{"formula": "CH3CH2C(O)CHCHCHCH adsorbed on Ru(0001)", "xc": "rev-vdW-DF2", "net Bader charge on the adsorbate [e]": -0.93, "work function change on adsorption (one adsorbate per 1.02 nm²) [eV]": -1.04, "highest harmonic wavenumber of the adsorbate [cm-1]": 3050}
{"formula": "hexagonal La₂O₃", "case": "substitutional Re on the La site (ReLa), in the growth that favours it most, with chemical potentials relative to the elements of 0 eV for Re and -4.58 eV for La", "xc": "r²SCAN with HSE06 band edges", "remark": "not checked against measurements", "formation energy with Fermi level at valence band top (charge +4) [eV]": -7.19, "formation energy with Fermi level at valence band top (charge +3) [eV]": -5.42, "formation energy with Fermi level at valence band top (charge +2) [eV]": -3.03, "formation energy with Fermi level at valence band top (charge +1) [eV]": 0.37, "formation energy with Fermi level at valence band top (charge 0) [eV]": 3.23, "formation energy with Fermi level at valence band top (charge -1) [eV]": 6.56}
{"formula": "W", "sg": "Im3̄m, cubic", "case": "unsupported (110) film with a thickness of 1.35 nm, made, 6 atomic layers, 300 K, current along [001]", "xc": "PBEsol + non-self-consistent spin-orbit coupling on rescaled r²SCAN geometries", "remark": "not checked against measurements", "ballistic conductance per width (Fermi level shifted by -0.2 eV) [G₀/nm]": 18.5, "ballistic conductance per width (Fermi level shifted by -0.1 eV) [G₀/nm]": 18.4, "ballistic conductance per width (Fermi level shifted by +0.1 eV) [G₀/nm]": 19.6, "ballistic conductance per width (Fermi level shifted by +0.2 eV) [G₀/nm]": 21.0}
{"formula": "isolated system of one neutral magnesium atom and one neutral krypton atom", "case": "lowest electronic state found, the interaction energy over the bare nuclei's repulsion", "xc": "scalar-relativistic r²SCAN", "remark": "not checked against measurements", "screening function (0.2 Å apart)": 0.266, "screening function (0.25 Å apart)": 0.208, "screening function (0.3 Å apart)": 0.163, "screening function (0.35 Å apart)": 0.130, "screening function (0.4 Å apart)": 0.105, "screening function (0.45 Å apart)": 0.0868}